Simulation summary

Within r2SCAN meta-GGA, the (100) facet of CaMnSn (P4/nmm) (CaMnSn-terminated, with CaMnSn beneath) is found to have a filled surface states above valence top of 0.16 eV and a tensile surface stress averaged over directions of 0.2 N/m.

The (10-1) facet of Na3BS3 (C2/c) (Na-terminated, with S beneath) was studied in r2SCAN meta-GGA, where its filled surface states above valence top equals 0.19 eV and its tensile surface stress averaged over directions equals 0.2 N/m.

The (210) surface of rock-salt SrO (Fm-3m) (ending in SrO over SrO) was studied in r2SCAN meta-GGA, where its filled surface states above valence top equals 0.29 eV, its empty surface states below conduction bottom equals 0.71 eV and its tensile surface stress averaged over directions equals 0.6 N/m.

The (001) facet of Sr2Ca2As2O (I4/mmm) (Sr-terminated, with As beneath) was studied in r²SCAN+rVV10, where its filled surface states above valence top equals 0.14 eV and its tensile surface stress averaged over directions equals 0.9 N/m.

Within r2SCAN meta-GGA, the (10-10) facet of RbScCr2O8 (P-3m1) (terminated by O (out of CrO2), with CrO (out of CrO2) and 2 O beneath) is found to have a filled surface states above valence top of 0.76 eV and a tensile surface stress averaged over directions of 0.0 N/m.

Within r²SCAN+rVV10, the (310) facet of Ca3PI3 (I4_132) (terminated by half a plane of I, with Ca beneath) is found to have a filled surface states above valence top of 0.25 eV and a tensile surface stress averaged over directions of 0.3 N/m.

Within r2SCAN meta-GGA, the (010) surface of YCuO3 (Pbcm) (ending in YO2 over Cu) is found to have a filled surface states above valence top of 0.54 eV and a tensile surface stress averaged over directions of 2.2 N/m.

Within r2SCAN meta-GGA, the (011) facet of Sr3Ge2B6O16 (P-1) (O-terminated, with SrO beneath) is found to have a filled surface states above valence top of 0.49 eV and a tensile surface stress averaged over directions of 0.0 N/m.